Calculated properties

At the DFT-r2SCAN level, the (0001) surface of ScZrIn (P63/mmc) (ending in half a plane of Zr over ScIn) shows an electron work function of 3.2 eV. At the r2SCAN+rVV10 with HSE06 band edges level, a C-on-O substitution (CO) in paralaurionite (ClHOPb) shows an ε(+4/+3) − Ev of 1.05 eV, an Ec − ε(+4/+3) of 2.73 eV, an ε(+3/+2) − Ev of 1.07 eV, an Ec − ε(+3/+2) of 2.71 eV, an ε(+2/+1) − Ev of 1.46 eV and an Ec − ε(+2/+1) of 2.32 eV. At the DFT-HSE06 level, the (10-12) surface plane of magnetoplumbite-type Al12O19Sr (top layer half a layer of Al, then AlO, from the bulk band edges) shows an ionization potential (IP) of 7.0 eV. According to r2SCAN with HSE06 band edges, a Sb-on-Ge substitution (SbGe) in AlCuGeS4 (I-4, no. 82) has a PL FWHM (300 K, electron capture, initial charge +1) of 0.40 eV. According to r2SCAN with HSE06 band edges, an O-on-Sb substitution (OSb) in AgCaSb (Pnma, no. 62) (in the growth that favours it most) has a midgap formation energy of 2.74 eV. According to r2SCAN+rVV10, the (011) surface plane of KP (P212121, no. 19) (top layer K, then K and K, from the bulk band edges) has an ionization potential (IP) of 1.9 eV. According to DFT-r2SCAN, the (112) surface plane of GeMgPt5 (P4/mmm, no. 123) (top layer 2 Pt, then MgPtGe) has an isotropic part of the surface stress tensor (positive for tension) of 2.4 N/m. At the DFT-r2SCAN level, the (110) surface plane of half-Heusler PtSbY (top layer PtSbY, then PtSbY) shows an isotropic part of the surface stress tensor (positive for tension) of 1.3 N/m. At the r2SCAN+rVV10 with HSE06 band edges level, interstitial Ca in CaMg2Bi2 (P-3m1) (in the growth that favours it most) (remark: further charges may be stable) shows a midgap formation energy of 1.26 eV. At the DFT-r2SCAN level, the (0001) surface plane of NiAs-type MnSb (P63/mmc, no. 194) (top layer half a layer of Mn, then Sb) shows a magnetic moment within the atomic spheres of the uppermost Mn atoms of 4.20 Bohr magnetons. According to DFT-r2SCAN, the (10-14) surface of Ba4Ir3TaO12 (R-3m) (ending in half a plane of Ba2O2 over Ir, from the bulk band edges) has a conduction band minimum below the vacuum level of 2.7 eV. According to DFT-HSE06, the (111) surface plane of FOY (P21/c, no. 14) (top layer F, then O, from the bulk band edges) has an ionization potential (IP) of 7.3 eV. At the DFT-HSE06 level, the C-As pair (CSi–AsSi) in zinc-blende GeSi (F-43m, no. 216) (an ordered alloy) (remark: As_Si–C_Si(+1) can rearrange into a lower defect; at or just beyond a band edge in HSE06) shows an ε(+1/0) − Ev of 1.09 eV and an Ec − ε(+1/0) of 0.00 eV. At the r2SCAN with HSE06 band edges level, N vacancy in Sm2O2(CN2) (P-3m1) (remark: further charges may be stable) shows a ZPL (h⁺ capture at q = 0) of 4.06 eV, a reorganisation energy λ for hole capture by a centre of charge 0 of 0.93 eV, an average phonon energy ⟨ħω⟩ for hole trapping at a defect of charge 0 of 104 meV, a classical barrier height Eb for nonradiative h⁺ capture at q = 0 of 2.65 eV, a peak emission energy Eem for hole capture at charge 0 (if radiative) of 3.13 eV and a photoluminescence linewidth at 300 K for recombination of a valence-band hole with the defect in charge state 0 of 0.74 eV. At the DD-RSH-CAM level, a Bi-on-Ga substitution (BiGa) in GaInO4Zn (R3m, no. 160) (remark: further charges may be stable) shows an ε(+2/+1) − Ev of 2.11 eV, an Ec − ε(+2/+1) of 2.36 eV, an ε(+1/0) − Ev of 2.52 eV and an Ec − ε(+1/0) of 1.94 eV. At the r2SCAN with HSE06 band edges level, Be on Cu's site in Cu2BeSiS4 (I-42m) shows a number of unpaired electrons (q = +1) of 0.00, a number of unpaired electrons (q = 0) of 1 and a number of unpaired electrons (q = -1) of 0.00.